Simulation summary

At the r2SCAN+U+V level, orthorhombic CrSmSe₃ (space group Pnma) (element: Cr) shows a mean r2SCAN linear-response U of 6.10 eV and a mean linear-response V (metal–ligand, r2SCAN) of 0.48 eV.